calcium wolframate (CaWO4) in C2/c, No. 15, Mg_Ca, 1 out of 4; r2SCAN+D3(BJ)-ATM; substitutional energy: 2.30 eV
L12 VPd3; OFR2; D(E) averaged from about 0.4 eV below to about 0.4 eV above E_F: 0.971 states/eV per atom; near-E_F spin polarization: 65.99 %; largest on-site spin moment: 1.436 Bohr magnetons
CrAlSe3 in Cmc21, sheet, 1 layer; r2SCAN+rVV10; largest on-site spin moment: 3.049 Bohr magnetons
Mo1 Nb1 Pt4(110) surface in Pmmm, No. 47, film 6.8 angstroms in thickness; DFT-PBEsol; D(E) averaged from about 0.2 eV below to about 0.2 eV above E_F: 0.754 states/eV per atom
Co1 Fe1 Sn2 in P4/mmm, No. 123; SevenNet-0 (machine-learned potential); cell volume per atom: 15.4 A^3/atom
hcp metallic silver, In_Ag, 1 out of 36; DFT-PBEsol; a: 2.872 angstrom; unit-cell parameter c: 4.706 angstrom; avg. dopant–NN distance (12 neighbors): 2.894 angstrom; change in average atomic volume: 0.539 %
titanium disilicide (TiSi2) in P3212, No. 153, Mg_Si, 1 out of 18; DFT-r2SCAN; D(E) averaged from about 0.4 eV below to about 0.4 eV above E_F: 0.458 states/eV per atom
Br2 Cl4 Ir1 Li2 in P-1, No. 2; DFT (LDA); calculated bandgap energy: 0.00 eV
Cr8 V1(110) surface in I4/mmm, No. 139, film 12.0 angstroms in thickness; DFT (LDA) (remark: doubtful: it includes the strain energy of another functional's geometry); surface energy: 3.81 J/m2
Co1 Ni2 Pt3(100) surface in C2/m, No. 12, film 6.5 angstroms in thickness; DFT-r2SCAN; net spin moment: 0.88 μB per atom
Au1 Mg1 Sb1, (110)-oriented slab, ca. 11 Å thick, in the ordered crystal's own setting, outermost Mg sites occupied by Zn; DFT-r2SCAN; D(E) averaged from about 0.2 eV below to about 0.2 eV above E_F: 0.186 states/eV per atom
Ag1 Al8 Au1 Ni2 Sr4 in Cm, No. 8; MACE-MPA-0 (machine-learned potential); E_form: -0.39 eV/atom
Hg1 Se2 Te4 Zn5 in P3, No. 143; DFT-r2SCAN; a: 7.378 angstrom; unit-cell parameter c: 7.027 angstrom
potassium manganese trichloride (KMnCl3) in P4/mbm, No. 127, (100) surface, film 3.4 angstroms in thickness; BLYP (remark: not the ground state); E_vac − E_CBM: 3.62 eV
Mo2 Sb3(100) surface in C2/m, No. 12, film 17.8 angstroms in thickness; DFT-HSE06; D(E) averaged from about 0.2 eV below to about 0.2 eV above E_F: 0.293 states/eV per atom
CrHfCN in Cm, V substituting for Cr, 1 in 8; DFT-PBEsol (remark: doubtful: the moment doesn't fit the electron count, so bands are partly filled on this k-mesh); total magnetization of the cell: 1.137 Bohr magnetons; largest on-site spin moment: 1.847 Bohr magnetons